Calculated properties

orthorhombic Ga3Al2AsSb4 (Imm2, orthorhombic) / PET-OMAD-S (machine-learned potential) / enthalpy of formation -0.15 eV atom⁻¹
ScTaO4 (P-4m2) / DFT-PBEsol (remark: doubtful) / conduction-band effective mass 0.64 m_0